Calculated properties

Calculations on MgO (magnesium oxide) [Fm-3m, cubic] (under (110)[1-10] shear, all other stress components relaxed) with r2SCAN yield a d(Mg–O) of the most stretched bond at shear strain γ = 0% of 2.098 Å, a d(Mg–O) of the most stretched bond at shear strain γ = 1.4% of 2.113 Å, a d(Mg–O) of the most stretched bond at shear strain γ = 3.5% of 2.137 Å, a d(Mg–O) of the most stretched bond at shear strain γ = 7% of 2.182 Å, a d(Mg–O) of the most stretched bond at shear strain γ = 10.5% of 2.232 Å and a d(Mg–O) of the most stretched bond at shear strain γ = 14% of 2.287 Å.